compound	symmetry	case	method	result
Ag2CdSnSe4	I-42m	+1.5% biaxial strain in the (110) plane	PET-OMat-S (machine-learned potential)	E(ε) − E(0) 2.815 meV per atom; half-trace of the in-plane stress tensor (compression negative) 1.022 GPa
orthorhombic K<sub>2</sub>Na<sub>2</sub>TiTe<sub>4</sub>	#21	+1% biaxial strain parallel to (100)	DFT-PBEsol	E(ε) − E(0) 0.334 meV per atom; half-trace of the in-plane stress tensor (compression negative) 0.135 GPa
tetragonal MgCdSi<sub>2</sub>As<sub>4</sub>	#82	uniaxially strained by +2.4% along [110], zero transverse strain	PET-MAD-S 1.6 (machine-learned potential)	E(ε) − E(0) 4.716 meV per atom; uniaxial stress (tension positive) 2.562 GPa
tetragonal KAgSe	#129	[001]–[110] shear strain: +1.8%	r²SCAN+D3(BJ)	E(ε) − E(0) 0.302 meV per atom; τ<sub>shear</sub> 0.212 GPa